Simulation summary

When Fm-3m CaO(100) on C2/m In2Ge2O7(110), fit 2 is calculated with r2SCAN+rVV10, the work of interfacial separation is 1.30 J/m^2, the minimum atom–atom distance between film and substrate is 2.21 Å and the interfacial dipole is -2.46 eV.

We ran r2SCAN+rVV10 on hexagonal NiAs(10-10) grown on cubic YN(100) (remark: this method failed a lab check: work of separation) and found that its work of interfacial separation is 1.25 J/m^2.

We ran r2SCAN+rVV10 on rhombohedral YOF(0001) grown on chalcopyrite-type CuPN2(110) and found that its work of interfacial separation is 0.668 J/m^2, its minimum atom–atom distance between film and substrate is 1.67 Å and its interfacial dipole is -0.995 eV.

We ran r2SCAN+rVV10 on monoclinic BiSe2(100) grown on tetragonal BaTiO3(100) and found that its work of interfacial separation is 0.682 J/m^2, its minimum atom–atom distance between film and substrate is 2.30 Å and its interfacial dipole is 0.401 eV.

We ran r2SCAN+rVV10 on monoclinic Co2Al9(001) grown on orthorhombic Ba3P4(110) (remark: this method failed a lab check: work of separation) and found that its work of interfacial separation is 1.42 J/m^2.

We ran r2SCAN+rVV10 on hexagonal GaS(0001) grown on trigonal SrMg2N2(0001) and found that its work of interfacial separation is 0.521 J/m^2, its minimum atom–atom distance between film and substrate is 2.71 Å and its interfacial dipole is 0.575 eV.

When X1-La2SiO5(100) grown on orthorhombic BiVO4(010) is calculated with r2SCAN+rVV10, the work of interfacial separation is 0.961 J/m^2, the minimum atom–atom distance between film and substrate is 2.22 Å and the interfacial dipole is -1.74 eV.

We ran r2SCAN+rVV10 on CsCl-type YbPd(110) grown on cubic Mo3Ge(110) and found that its work of interfacial separation is 3.15 J/m^2, its minimum atom–atom distance between film and substrate is 2.59 Å and its contact potential difference is -0.657 eV.

When hexagonal SrAs(10-10) grown on tetragonal CuGaS2(103) is calculated with r2SCAN+rVV10, the work of interfacial separation is 1.42 J/m^2, the minimum atom–atom distance between film and substrate is 2.31 Å and the interfacial dipole is -3.07 eV.

We ran r2SCAN+rVV10 on tetragonal ZnGeAs2(100) grown on cubic SrN2O6(100), coincidence cell 2 and found that its work of interfacial separation is 0.282 J/m^2, its minimum atom–atom distance between film and substrate is 2.15 Å and its interfacial dipole is 0.0994 eV.

We ran r2SCAN+rVV10 on tetragonal CuGaS2(101) grown on cubic SrTiO3(110) and found that its work of interfacial separation is 0.594 J/m^2, its minimum atom–atom distance between film and substrate is 1.84 Å and its interfacial dipole is 0.866 eV.

When rhombohedral RbTmO2(0001) grown on tetragonal CuInSe2(101) is calculated with r2SCAN+rVV10, the work of interfacial separation is 0.364 J/m^2, the minimum atom–atom distance between film and substrate is 3.51 Å and the interfacial dipole is -3.63 eV.

When bcc Na(111) grown on rhombohedral Pd20Te7(10-11) is calculated with r2SCAN+rVV10, the work of interfacial separation is 1.55 J/m^2, the minimum atom–atom distance between film and substrate is 2.75 Å and the contact potential difference is -2.24 eV.

We ran r2SCAN+rVV10 on tetragonal CsAuCl3(112) grown on tetragonal CuGaS2(110) and found that its work of interfacial separation is 0.441 J/m^2, its minimum atom–atom distance between film and substrate is 2.34 Å and its interfacial dipole is 0.299 eV.

We ran r2SCAN+rVV10 on Fm-3m La(111) on P63/mmc WSe2(0001), fit 2 (remark: this method failed a lab check: work of separation) and found that its work of interfacial separation is 1.18 J/m^2.

We ran r2SCAN+rVV10 on tetragonal Mo5Ge3(101) grown on monoclinic MoO2(100), coincidence cell 2 and found that its work of interfacial separation is 2.18 J/m^2, its minimum atom–atom distance between film and substrate is 1.97 Å and its contact potential difference is 0.187 eV.

We ran r2SCAN+rVV10 on cubic InP(111)A grown on InSe(0001) (P-6m2), coincidence cell 2 and found that its work of interfacial separation is 0.385 J/m^2, its minimum atom–atom distance between film and substrate is 3.09 Å and its interfacial dipole is -0.169 eV.

When hexagonal SrPd5(0001) grown on hexagonal LaZn5(0001) is calculated with r2SCAN+rVV10, the work of interfacial separation is 4.30 J/m^2, the minimum atom–atom distance between film and substrate is 2.57 Å and the contact potential difference is 1.31 eV.

When cubic Ir(111) grown on hexagonal CdSe(10-10) is calculated with r2SCAN+rVV10 (remark: this method failed a lab check: work of separation), the work of interfacial separation is 1.55 J/m^2.

When tetragonal ZrO2(100) grown on TiO2(110) (P42/mnm) is calculated with r2SCAN+rVV10, the work of interfacial separation is 1.36 J/m^2, the minimum atom–atom distance between film and substrate is 1.74 Å and the interfacial dipole is -1.62 eV.

We ran r2SCAN+rVV10 on P63/mmc Ti2GaC(0001) on P-6m2 WC(10-11) and found that its work of interfacial separation is 4.95 J/m^2, its minimum atom–atom distance between film and substrate is 2.33 Å and its contact potential difference is 0.618 eV.

We ran r2SCAN+rVV10 on monoclinic Al2O3(100) grown on cubic GaAs(110), coincidence cell 2 and found that its work of interfacial separation is 0.302 J/m^2, its minimum atom–atom distance between film and substrate is 3.05 Å and its interfacial dipole is 0.368 eV.

We ran r2SCAN+rVV10 on tetragonal Nb5Te4(110) grown on bcc Nb(100) and found that its work of interfacial separation is 2.06 J/m^2, its minimum atom–atom distance between film and substrate is 2.68 Å and its contact potential difference is 0.405 eV.

When monoclinic InTaO4(010) grown on trirutile MgTa2O6(101) is calculated with r2SCAN+rVV10, the work of interfacial separation is 1.35 J/m^2, the minimum atom–atom distance between film and substrate is 2.00 Å and the interfacial dipole is 0.386 eV.

When hexagonal PtSb(10-11) grown on rock-salt LaBi(100) is calculated with r2SCAN+rVV10, the work of interfacial separation is 1.59 J/m^2, the minimum atom–atom distance between film and substrate is 2.70 Å and the contact potential difference is 1.17 eV.

We ran r2SCAN+rVV10 on tetragonal ZnSnP2(110) grown on cubic SrTiO3(100), coincidence cell 4 and found that its work of interfacial separation is 0.786 J/m^2, its minimum atom–atom distance between film and substrate is 2.09 Å and its interfacial dipole is 0.570 eV.

When hexagonal WC(10-10) grown on β-Mo2N(001) is calculated with r2SCAN+rVV10, the work of interfacial separation is 4.35 J/m^2, the minimum atom–atom distance between film and substrate is 2.00 Å and the contact potential difference is 1.80 eV.

We ran r2SCAN+rVV10 on cubic ScAl3(110) grown on perovskite SrBiO3(010) (remark: this method failed a lab check: work of separation) and found that its work of interfacial separation is 3.87 J/m^2.

We ran r2SCAN+rVV10 on delafossite PtCoO2(0001) grown on cubic AuZn(110), coincidence cell 3 and found that its work of interfacial separation is 4.51 J/m^2, its minimum atom–atom distance between film and substrate is 2.47 Å and its contact potential difference is 0.228 eV.

When monoclinic Bi2In4S9(001) grown on tetragonal CuGaSe2(110) is calculated with r2SCAN+rVV10, the work of interfacial separation is 0.759 J/m^2, the minimum atom–atom distance between film and substrate is 2.25 Å and the interfacial dipole is -0.312 eV.

When hexagonal Pd2Si(10-10) grown on hexagonal Be(10-10), coincidence cell 4 is calculated with r2SCAN+rVV10, the work of interfacial separation is 3.58 J/m^2, the minimum atom–atom distance between film and substrate is 2.19 Å and the contact potential difference is 0.0918 eV.

We ran r2SCAN+rVV10 on tetragonal MnAl(201) grown on bcc W(110) and found that its work of interfacial separation is 4.58 J/m^2, its minimum atom–atom distance between film and substrate is 2.43 Å and its contact potential difference is -0.719 eV.